DFT results

When Zr-doped 2H-WSe₂ monolayer (free-standing) with Zr replacing W and a neighbouring adsorbed H atom is calculated with r2SCAN+rVV10 (remark: the same atoms are lower as another defect; a lower bound, as the guest's own compounds aren't counted; not checked against measurements), the E^f[X⁰] in the W-rich limit, with μ(Zr) from hcp Zr and μ(H) from H₂(g) is -0.72 eV and the E^f[X⁰] in the Se-rich limit, with μ(Zr) from hcp Zr and μ(H) from H₂(g) is -2.34 eV.